We ran LDA on Tl solute in Ag at T = 110 °C and found that its solute relaxation volume (ΔV_rel) is 7.00 Å^3, its jump-rate prefactor is 1.51 THz, its diffusion activation energy Q_solute is 1.74 eV and its log₁₀ solute diffusivity (cm²/s) is -24.99. We ran DFT (PBEsol) on Sb solute in Cu under +1.5 GPa at T = 300 °C (remark: positive pressure is hydrostatic tension) and found that its solute relaxation volume (ΔV_rel) is 10.9 Å^3 and its jump-rate prefactor is 3.22 THz. When In in Ag at 400 °C and −0.5 GPa is calculated with DFT (PBEsol) (remark: positive pressure is hydrostatic tension), the solute relaxation volume (ΔV_rel) is 3.25 Å^3 and the jump-rate prefactor is 1.95 THz. We ran DFT (PBEsol) on Cd solute in Ag under −1.5 GPa at T = 750 °C (remark: positive pressure is hydrostatic tension) and found that its solute relaxation volume (ΔV_rel) is 1.99 Å^3 and its jump-rate prefactor is 1.95 THz.